formula & symmetry & case & functional & result \\
\hline
(100) Mg$_{3}$Pt$_{7}$ surface & C2/m, monoclinic & film 20.8 angstroms in thickness & hybrid DFT (HSE06) & calculated band gap 0.00 eV \\
HfSn2S2Se4 & C2/m & sheet, 1 layer & DFT (LDA) & electron affinity 5.77 eV \\